Task: estimate the HSE06 result for rhombohedral Ga7Sb5As2 [R3m].
Answer: ΔHf -0.28 eV per atom

Q: What does r2SCAN give for tetragonal Mg2Zn3S5 [I-4m2]?
A: The ΔHf is -1.25 eV per atom.